{"formula": "Pd2SiGe", "sg": "P21", "xc": "PW91", "remark": "doubtful: it includes the strain energy of another functional's geometry", "energy of mixing from PdSi and PdGe in the P213 structure [meV/atom]": -2.156}